Compound & Symmetry & Case & Functional & Remark & Result & experimental value \\
\hline
nickel (Ni) & - & (0001)-cut slab, about 8 Å thick, with copper in place of the outermost nickel & PBE & - & near-Fermi-level density of states (DOS, window half-width ≈ 0.2 eV) 1.147 states/eV per atom; degree of spin polarisation around E_F -65.27 %; largest local magnetic moment (spin contribution) 0.507 Bohr magnetons & - \\
bcc iron & - & (001) surface plane, 9.9 Å thick film & EAM (force field) & - & E_surf 2.46 J m-2 & Fe (bcc, Im-3m): mean surface energy = 2.1 J/m² \\
monoclinic TiSnSe4 & No. 10 & two-dimensional crystal, 2 ML & PBE+D3(BJ) & - & cleavage energy E_cl 0.43 J m-2 & - \\
tetragonal Cu4Zn & No. 87 & (110) surface plane, 4.1 Å thick film & PET-MAD-S 1.6 (machine-learned potential) & - & E_surf 1.94 J m-2 & - \\
monoclinic ReGe2 & No. 12 & (100) surface plane, 8.0 Å thick film & PBEsol & - & vacuum work function 4.74 eV & - \\
A-type lanthanum oxide & - & - & PBE+D3 & doubtful: it includes the strain energy of another functional's geometry & ΔE_f -3.38 eV per atom & formation enthalpy = -1793.7 kJ/mol (A-type hexagonal) \\
Ta2NbC3 & P-62m & - & r²SCAN & - & near-Fermi-level density of states (DOS, window half-width ≈ 0.2 eV) 0.515 states/eV per atom & - \\
EuS & Fm-3m & - & r²SCAN & - & magnetic moment per atom 3.49 μB/atom & saturation moment per atom = 3.5 μB (fcc) \\
tetragonal InLiO & No. 123 & - & PBE & - & ΔE_f -1.11 eV per atom & - \\
c-silicon & - & (111) surface plane, H-passivated thin film, t = 6.3 Å & HSEsol & - & calculated lowest direct bandgap 2.765 eV & bulk Si (Fd-3m): smallest direct gap = 3.3 eV (approximate direct optical transition threshold) \\
CuPt-ordered GaAlAs2 & R3m & neutral As vacancy (next to 3 Al and 1 Ga), 28-atom cell, from the pure elements & LDA & doubtful: it includes the strain energy of another functional's geometry & formation energy 4.34 eV & - \\
tetragonal YScPt2Bi2 & No. 115 & - & r2SCAN+rVV10 & - & calculated gap between the highest occupied and lowest unoccupied levels 0.000 eV & - \\